First-principles data

| Compound | Symmetry | Functional | ΔH_f [eV per atom] |
|---|---|---|---|
| ordered Hf0.25Ti0.75Sn2 | P422 | optPBE-vdW | -0.17 |
| SrCaLa2Cu | P4/mmm | DFT-HSE06 | 0.09 |
| Y2PdSn3 | Cm | DFT-PBEsol | -0.77 |
| BaAgBiTe3 | P21/m | DFT-PBEsol | -0.71 |